First-principles data

According to r2SCAN+rVV10, 2H-MoTe2 (space group P63/mmc) with Br replacing 1.56% of the Te atoms (4.1×10²⁰ cm⁻³) (bulk layered crystal, periodic array of neutral dopants, at the undoped r2SCAN+rVV10 lattice, site symmetry 3m) (remark: not checked against measurements; another form is close in energy, and other methods may prefer it) has an average first-shell distance around bromine of 2.622 Å, a Br offset from the regular lattice position of 0.14 Å and a mean undoped-host bond length at the substitution site of 2.722 Å.